First-principles data

| Crystal | Space group | System | Theory | Remark | Result |
|---|---|---|---|---|---|
| AgAlO2 | I-42d | neutral Ag interstitial, 32-atom cell, from the pure elements | DFT (PBEsol) | - | formation enthalpy 3.0 eV |
| Li2 O4 Si1 Sr1 | I-42m | neutral Si-on-Li antisite defect (SiLi), supercell size: 32 atoms | r2SCAN meta-GGA | - | total spin moment per cell 1 μ_B; largest local magnetic moment (spin contribution) 0.249 μ_B |
| SrLaAgSTe2 | Cmcm | (010) surface, 7.2 Å film | PET-MAD-S 1.6+D3(BJ) (machine-learned potential) | - | surface energy σ 0.7 J/m² |
| Ba2AgCu | P21/m | (010) surface, 4.6 Å film | HSE06 hybrid DFT | doubtful: it includes the strain energy of another functional's geometry | surface energy σ 0.4 J/m² |